DFT results

Compound	Symmetry	Method	Result
LiGaSe2	Pna21	r²SCAN	electron effective mass along c 0.27 mₑ; electron m* (∥ b) 0.32 mₑ; electron effective mass along the a axis 0.38 mₑ
Mn2Pd8Si (manganese palladium silicide)	No. 71	r²SCAN	EFG tensor eigenvalue Vzz for Mn -0.79 ×10²¹ V/m²; EFG asymmetry parameter η at the Mn site 0.31; absolute value of eQV_zz/h at the manganese nucleus 6.34 MHz; maximum manganese nuclear quadrupole resonance (NQR) frequency 1.87 MHz; EFG tensor eigenvalue Vzz for Si 4.15 ×10²¹ V/m²; EFG asymmetry parameter η at the Si site 0.26
Rb4ZnF6	R-3c	r²SCAN	conduction-band density-of-states effective mass 0.51 mₑ; electron effective density of states (Nc) at 300 K 9.1e+18 per cm³; E_CB2 − E_CB1 1.63 eV; hole eff. mass 46 mₑ; valence-band density-of-states effective mass 30 mₑ; valence-band effective DOS at 300 K 4.2e+21 per cm³
Sr3CaPd2 intermetallic	No. 12	r2SCAN+rVV10	theoretical Eg 0.00 eV
LaRh2GaSi (lanthanum rhodium gallium silicide)	No. 107	r²SCAN	EFG tensor eigenvalue Vzz for La -12.1 ×10²¹ V/m²; EFG asymmetry parameter η at the La site 0.00; absolute value of eQV_zz/h at the lanthanum nucleus 60.1 MHz; maximum lanthanum nuclear quadrupole resonance (NQR) frequency 12.9 MHz; EFG tensor eigenvalue Vzz for Rh 0.50 ×10²¹ V/m²; EFG asymmetry parameter η at the Rh site 0.05
6H-ZnS	No. 186	r²SCAN	elastic tensor component C11 129 GPa; elastic tensor component C12 59.8 GPa; elastic tensor component C13 45.1 GPa; elastic tensor component C33 147 GPa; elastic tensor component C44 30.6 GPa
ScCo2 intermetallic	No. 194	r²SCAN	shortest Co–Co distance 2.41 Å; Sc–Co nearest-neighbor distance 2.85 Å
SrNi2In intermetallic	No. 160	r²SCAN	volume per atom 21.8 Å³/atom